Formula	Space group	Case	Functional	Remark	Result
amorphous In-Ga-Zn oxide (In:Ga:Zn = 3:2:1)	-	In atom (bonded to 6 O at 2.09 to 2.56 Å), defect-free, quenched sample 5	r2SCAN with semicore states	such values missed their lab check, which had only other elements; a learned potential made the glass	C_Q (e²qQ/h) of ¹¹⁵In -224 MHz
amorphous In-Ga oxide (In:Ga = 1:1)	-	Ga atom (bonded to 5 O at 1.87 to 2.11 Å), defect-free, quenched sample 7	LAK on r2SCAN geometries	such values missed their lab check; a learned potential made the glass	⁷¹Ga quadrupole coupling C_Q (eQV_zz/h) -28.4 MHz
Ge(111):H (one H atop each top-layer Ge atom) at an added H coverage of 3.2 per nm²	-	removal of one surface atom as GeH3(g), 1.25 nm² supercell	RPBE//r2SCAN+rVV10	not checked against measurements; a rebuilt layer, which a real surface needn't reach; an upper bound	E_removal (easiest site found, any ligands from the surface) 2.03 eV
α-Al2O3	R-3c	Si on Al's site next to interstitial O, charge +1, C1 symmetry, atom: the defect's Si, with 6 O as neighbours	DFT (r2SCAN)	-	largest principal self-force constant with all other atoms frozen 56.8 eV/Å²; self-force constant along the middle principal axis with the rest of the lattice frozen 23.8 eV/Å²; on-site force constant along the softest direction (all other atoms fixed) 23.1 eV/Å²
F-terminated monoclinic HfO₂(001) (7.6 bridging F/nm²)	-	surface Hf atom (bonded to 4 O and 2 F, and to F of the adsorbate; 1.0 Å below the adsorbate-free surface's top heavy atom) beside intact adsorbed SiF4, 0.95 nm⁻² coverage	PBEsol ΔSCF on r2SCAN+rVV10 geometries	its lab check passed, but had no case like this; one of several forms of this termination; the surface is metastable, as it has a lower form; at best metastable, as a reacted form is lower; less sure for a transition metal in a compound	XPS chemical shift of Hf 4f7/2 from the substrate component 0.83 eV
B1-phase AlN with B occupying 8.33% and La occupying 8.33% of cation sites	-	σ = 0, single SQS configuration, Al₄₀B₄La₄N₄₈	DFT (PBEsol)	the same calculation in r2SCAN+rVV10 missed its lab check	ΔE relative to wurtzite 334.0 meV per formula unit
the reaction PH3* → PH2* + H* on Si-terminated hexagonal MoSi2(10-11)	-	-	rev-vdW-DF2	not checked against measurements; the surface itself rearranges	reaction energy with each species adsorbed separately -0.91 eV
amorphous Ta₂O₅ surface with OH at an areal density of 4.7 nm⁻²	-	C atom (bonded to 3 H and O) of intact adsorbed MeOH, 0.79 nm⁻² coverage	HSE06 ΔSCF on r2SCAN+rVV10 geometries	its lab check passed, but had no case like this; one small patch, and a learned potential made the glass; the surface is metastable, as it has a lower form	E_B(C 1s) (adsorbate-free surface E_vac = 0, calibrated to one experimental line) 291.68 eV
bare Co(0001)	-	ordered monolayer of the alcohol C18H38O (R-OH → RO* + ½ H2, R = octadecyl)	rev-vdW-DF2	this kind of calculation missed its lab check	coverage Γ of lowest E per molecule (tested at 3.81, 4.76 and 5.44) 3.81 molecules/nm²
OH-terminated α-cristobalite SiO₂(101) with 4.9 single Si-OH groups per nm²	-	band of the rock of CH3 bonded to Si (the lower in wavenumber of 2 such; one mode per cell) at the reacting site after the step O-H* + SiMe3(NEt2) → O-SiMe2(NEt2)* + CH4, 1.6 nm² surface cell	DFT (PBEsol)	not checked against measurements; the product may have lower forms; rough, from few k-points	I_IR per cell (in-plane, x + y) 13 km/mol
an extra Rh atom in amorphous Al2SiO5	-	charge -1, Fermi level at mid-gap, mean over cells' lowest sites	DD-PBE0 on r2SCAN geometries	not checked against measurements; a learned potential made the glass	solution energy (atomic Rh reference) -0.14 eV
tungsten on the gallium site near the interface of a-HfO₂ on a-InGa₃Zn₂O₈	-	at a depth of 0.9 Å in amorphous InGa₃Zn₂O₈ from interface 2, 4-fold coordinated by O	hybrid DFT (HSE06)	one site in one model; one charge is only metastable; the glass itself may hold the carrier; includes a wider rearrangement of the stack	(+2/0) charge transition level above the a-HfO₂ VBM 3.37 eV; (+2/0) charge transition level below the CBM of amorphous HfO₂ 2.19 eV
intermediate 2 of the aqueous Sn(OH)₃-OSn(OH)₃ + H₃PO₄ reaction (Sn-O bond breaking, cluster model of SnO₂)	-	1 further explicit water, etchant at 1 mol/L, a path on which the metal first binds the new group; at this point: with the bond whole and a new group other than water on the metal	B3LYP-D4/C-PCM	-	internuclear distance of the scissile Sn–O bond to the leaving group 2.175 angstrom
gas-phase dissociative ionization e⁻ + ScH(NEtMe)2 → Sc(NEtMe)2⁺ (rearranged) + H + 2 e⁻	-	-	ωB97M-V//ωB97X-D3(BJ)	not checked against measurements	0 K thermochemical threshold energy 8.04 eV
sphalerite-type CdTe	-	P-for-Te substitution next to an As-for-Te substitution, charge +2, C1 symmetry, atom: the defect's P, with 1 As and 3 Cd as neighbours	DFT (r2SCAN)	the defect has a further local mode, which wasn't calculated	Einstein wavenumber ν̃_E in the stiffest direction with the remaining atoms held fixed 304 1/cm; second-highest vibrational wavenumber from the single-atom partial Hessian (all other atoms frozen) 285 1/cm; lowest vibrational wavenumber from the single-atom partial Hessian (all other atoms frozen) 260 1/cm
the aqueous cleavage of the Al-O bond of Al(OH)2(H2O)-OSi(OH)3 (a cluster model of a silicate of Al) by OH⁻	-	3 further explicit waters, etchant at 1 mol/L, hydrolysis	LC-ωPBE-D3(BJ)/SMD//B3LYP-D4	this method missed its lab check; the change with temperature is unreliable; the metal has fewer neighbors than in many solids, so may react far more easily than its film; the metal may hold too few waters; ωB97M-V's barriers on metals are below measured ones; forms with a further bridge, which can be much lower, were left out	decadic logarithm of the Eyring–Polanyi rate per bond in s⁻¹ at 80 °C with etchant at 1 mol dm⁻³ 4.8
wurtzite InN	P63mc	W on In's site, charge +3, no free-carrier scattering, 1e20 defects/cm³, averaged over directions	r2SCAN + T-matrix and Boltzmann transport	this method missed its lab check on dopants that give free carriers	κ_L (300 K, defect mass perturbation only) 81.0 W/mK
hafnon (HfSiO₄)	-	Si on the Hf site next to Si on the Hf site, charge -1, spin 1/2, about C1 symmetry, nucleus: O with 2 Si at 1.64 to 2.07 Å and 1 Hf at 2.18 Å, 2.07 Å from the atom with the most spin	DD-PBE0 on HSE06 geometries	this charge is never the stable one	¹⁷O hyperfine coupling (A_xx + A_yy + A_zz)/3 -53.6 MHz; axial component of the ¹⁷O hyperfine tensor, (A∥ − A_iso)/2 -10.7 MHz; ¹⁷O NQCC 3.97 MHz; Voronoi atomic spin population ρ 0.070 electrons
β-Si₃N₄(0001) functionalized with NH₂ at 6.0/nm² and NH at 6.0/nm²	-	band of the symmetric Ru-C stretch of CH bonded to two C and Ru (mixed with the skeletal bend at Ru bonded to five C and N; one mode per cell) at the reacting site after the step N-H* + Ru(EtCp)(dmpd) → N-Ru(EtCp)* + Hdmpd (dmpd = 2,4-dimethylpentadienyl), 1.5 nm² surface cell	DFT (PBEsol)	not checked against measurements; the product may have lower forms; less sure, as it couples to atoms that were held	infrared band strength per cell for out-of-plane polarisation 1.8 km/mol
MgO	No. 225	N-for-O substitution next to an Al-for-Mg substitution, lowest-energy structure taken separately for each charge	hybrid DFT (HSE06)	the supercell may bias an open shell's anisotropy; not checked against measurements	lowest principal elastic dipole moment at charge +1 and E_F = E_v (positive sign: defect expands the lattice) -3.5 eV; elastic dipole P_mid (intermediate eigenvalue, positive for outward expansion of the crystal), charge +1, E_F = VBM -1.1 eV; largest principal value of the elastic dipole tensor in charge state +1 with the Fermi level at the VBM (positive for lattice expansion) 2.5 eV
6-cation-layer rutile (P42/mnm) GeO₂(101) slab in vacuum	-	2×1 cell, on both faces each of 1 O replaced by 2 Cl, 46 Å² cell	r2SCAN+rVV10	the same calculation in HSE06 missed its lab check; the k-mesh can miss a band edge	IP (bulk VBM, higher-vacuum-level side) 8.33 eV; ionization energy from the bulk VBM at the surface with the lower vacuum level 8.28 eV
Si(001)-2×1 with adsorbed H on all spectator sites	-	band of the twist of BH2 bonded to two Si (one mode per cell) at the reacting site after the step BH3(g) → BH2* + H* (at neighbouring atoms of two dimers in one row (bare Si and bare Si)), 2.4 nm² surface cell	r2SCAN+rVV10	the product may have lower forms	harmonic vibrational wavenumber ν̃ 545 1/cm; ω_harm (D in place of H) 395 1/cm
bare rutile SnO₂(110)	-	ordered monolayer of the phosphonic acid C11H25O4P (R-PO(OH)2 → RPO3H* + H*, R = 11-hydroxyundecyl, H* on a surface anion), grafting density 4.66 molecules/nm², 2 per simulation cell	optB88-vdW on rev-vdW-DF2 geometries	not checked against measurements; sensitive to the slab's thickness; not every molecule is bonded to the surface; a proton has passed between the heads, so the equation gives their average form	energy of reaction per attached molecule starting from the unfunctionalised substrate and the gas (negative if downhill) -4.06 eV
amorphous oxide with a metal composition of In:Ga:Zn = 1:2:1	-	Ga atom (bonded to 4 O; 3.21 Å from the defect) at an O vacancy holding one H (charge -1; as H on metal; the missing O was bonded to 1 In, 1 Ga and 1 Zn; nearest metals Ga at 1.6 Å, Zn at 1.7 Å, In at 2.5 Å, Zn at 3.2 Å and Ga at 3.2 Å)	DFT (r2SCAN)	such values missed their lab check; a learned potential made the glass; metals trap two of the electrons, and in HSE06 such forms are almost never as stable as charge +1	⁷¹Ga quadrupole coupling C_Q (eQV_zz/h) 8.8 MHz; asymmetry parameter η of the electric field gradient tensor 0.88
CH₃OH* decomposition into CH₃* and OH* on the Ru(101̄5) surface carrying 0.6 cymene per nm²	-	1.69 nm² cell, cymene: p-cymene	rev-vdW-DF2	the search may have missed a lower arrangement of the layer	d_TS(C-O), breaking bond 1.87 angstrom; rigid-slab imaginary frequency at the first-order saddle point, given as a positive number 622 1/cm; Bader charge on the adsorbate in the transition state (net) -0.22 e; zero-point energy correction to the forward activation energy -0.15 eV
ZnInGaO₄	No. 160	As-for-O substitution, ordered model, O site coordinated by 1 Ga and 3 Zn, charge state -1	DFT (r2SCAN)	-	minimum principal value of the onsite force-constant tensor Φ_ii of the arsenic atom 15.7 eV/Å²; on-site IFC of As (intermediate axis) 17.0 eV/Å²; maximum principal value of the onsite force-constant tensor Φ_ii of the arsenic atom 17.1 eV/Å²
amorphous oxide with a metal composition of In:Ga:Zn = 1:4:1	-	In atom (with a share of the trapped electrons; neighbours O at 2.14, 2.21 and 2.22 Å; nearest metal In at 2.86 Å; 5.94 Å from the defect) at interstitial H (charge -1; as a hydroxyl; nearest metals Ga at 2.4 Å, Ga at 2.5 Å, Ga at 2.6 Å, Ga at 3.0 Å and In at 3.1 Å)	DFT (r2SCAN)	such values missed their lab check, which had only other elements; a learned potential made the glass; metals trap two of the electrons, and in HSE06 such forms are almost never as stable as charge +1	C_Q (e²qQ/h) of ¹¹⁵In -271 MHz; asymmetry parameter η of the electric field gradient tensor 0.43
individual Os atom on the (111) surface of Cu	-	-	transition-state theory on PBEsol with r2SCAN+rVV10's prefactor	the same calculation in r2SCAN+rVV10 missed its lab check on barriers; only a scale, as the barrier is under 3 kT	surface-diffusion hop rate per path, lowest-barrier direction, 25 °C 1.9e+11 s⁻¹; surface-diffusion hop rate per path, lowest-barrier direction, 100 °C 2.9e+11 s⁻¹; surface-diffusion hop rate per path, lowest-barrier direction, 250 °C 4.5e+11 s⁻¹; surface-diffusion hop rate per path, lowest-barrier direction, 400 °C 5.8e+11 s⁻¹
aqueous-phase scission of the silicon–oxygen bond in Si(OSiH₃)F₂-OSiH₃ (a molecular model for SiO₂) by the OH⁻ ion	-	4 additional explicit water molecules, 1 M etchant, associative mechanism	ωB97M-V/C-PCM//B3LYP-D4	this method missed its lab check	ΔG‡(25 °C, largest rise from reactants or any earlier minimum) 65.5 kJ/mol; decadic logarithm of the Eyring–Polanyi rate per bond in s⁻¹ at 25 °C with etchant at 1 mol dm⁻³ 1.3
BN	No. 216	Mg-for-B substitution next to a Be-for-B substitution, charge -1, spin 1/2, about Cs symmetry, nucleus: Mg with 4 N at 1.82 to 1.85 Å, part of the defect, 1.85 Å from the atom with the most spin	DD-PBE0 on HSE06 geometries	-	e²qQ/h for ²⁵Mg 13.5 MHz; Voronoi atomic spin population ρ 0.034 electrons
interstitial-type H defect near the interface of an orthorhombic Hf₀.₅Zr₀.₅O₂(100) layer on non-crystalline Al₂O₃	-	0.9 Å into the orthorhombic Hf0.5Zr0.5O2 from interface 2, bonded to 1 O at charge +1, bonded to 1 Al + 1 Hf + 1 Zr at charge -1, Fermi level at the VBM of orthorhombic Hf0.5Zr0.5O2, against H2 molecules	hybrid DFT (HSE06)	one site in one model; the H stays a proton, with its electrons on the stack's own atoms; not checked against measurements	ΔE_f, charge state 0 2.26 eV
LiNbO3-type LiTaO₃	-	Ag-for-Ta substitution	DD-RSH-CAM	-	minimum Ag–O interatomic distance in charge state -1 1.96 angstrom; magnitude of the Ag displacement from its lattice site for defect charge -1 0.06 angstrom; minimum Ag–O interatomic distance in charge state -2 2.08 angstrom; magnitude of the Ag displacement from its lattice site for defect charge -2 0.05 angstrom; minimum Ag–O interatomic distance in charge state -3 2.09 angstrom; magnitude of the Ag displacement from its lattice site for defect charge -3 0.02 angstrom